r2SCAN run on SrPbTi2O6 (P4/mmm) finished: B0 = 192 GPa
r2SCAN run on titanium nickel carbide Ti4NiC2 (Cmcm, No. 63) finished: B0 = 195 GPa